First-principles data

YZr3Si4 (Pmmn, No. 59) by r2SCAN -> average volume per atom 18.6 Å³ per atom
10^18 cm⁻³ Mg-doped CuScO2 from growth at 510 °C, Cu share 1 and anion share 0.45 by HSE06 defect energies in mass-action equilibrium -> log10 of the free hole concentration p in cm⁻³ 17.32, log10 of the compensating charge concentration in cm⁻³ 13.23, supersaturation expressed as a chemical potential difference -0.0554 eV